Calculated properties

According to DFT (PBEsol), a neutral Se vacancy (site 1 of 2) in rhombohedral manganese monoselenide (R-3m) (simulation box of 24 atoms) (remark: not the ground state) has a DOS spin polarization near EF of -7.05 %, a total spin moment per cell of 44.38 μB and a largest local spin magnetic moment μ_spin of 3.923 μB.
According to DFT (PBEsol), a neutral Ga vacancy in monoclinic NaGaAs (C2/m) (simulation box of 36 atoms) (remark: doubtful) has a total spin moment per cell of 0.165 μB and a largest local spin magnetic moment μ_spin of 0.031 μB.
According to MS1, triclinic Zr4ZnCdO (P-1) (remark: doubtful: it includes the strain energy of another functional's geometry) has a formation energy per atom of -0.91 eV atom⁻¹.
At the r2SCAN meta-GGA level, tetragonal YCoRuGe2 (I-4m2) shows a density of states N(E) averaged over approximately EF ± 0.2 eV of 0.405 states/eV per atom.
At the r2SCAN meta-GGA level, a neutral Sn vacancy in cubic RuSn (Pm-3m) (simulation box of 32 atoms) shows a total spin moment per cell of 0.000 μB and a largest local spin magnetic moment μ_spin of 0.000 μB.
According to HISS+SOC, a (100) thin film of cobalt digermanide (ca. 7 Å thick, outermost cobalt exchanged for nickel) has a WF of 4.95 eV.
At the rVV10 level, a 2D form of rhombohedral Hf2TaSe6 (R-3) (1L) (remark: doubtful) shows a density of states N(E) averaged over approximately EF ± 0.2 eV of 0.454 states/eV per atom.
At the DFT (PBEsol) level, the (001) surface of BaIr2 (P4332) (6.7 Å film) shows a calculated bandgap energy of 0.00 eV.